PBE0-D4//rev-vdW-DF2 predicts that solid Fe(C5H4F)2 (C5H4F has SMILES Fc1cc[cH-]c1) (P21/c phase, molecular solid, 4 formula units in each primitive cell) (remark: the same calculation in rev-vdW-DF2 missed its lab check on differences between like compounds) has a static sublimation energy (no vibrations) of 76.9 kJ/mol, a sublimation enthalpy at 298 K of 71.0 kJ/mol and a D4 dispersion part of the static sublimation energy of 81.1 kJ/mol.

rev-vdW-DF2 predicts that solid Os(C14H15)(C5Me5) (C14H15 has SMILES Cc1c2c(c(C)[c-]3cccc13)CCC2) (molecular crystal, space group P-1, 2 formula units per primitive cell, hypothetical packing copied from the Ru analogue) (remark: this method missed its lab check on differences between like compounds; this functional's sublimation energies depend on the pseudopotentials) has a static sublimation energy (no vibrations) of 137.9 kJ/mol, a sublimation enthalpy at 298 K of 133.6 kJ/mol, an energy to separate the crystal into unrelaxed molecules of 140.9 kJ/mol and an energy change of a free molecule on relaxing from its shape in the crystal of -3.0 kJ/mol.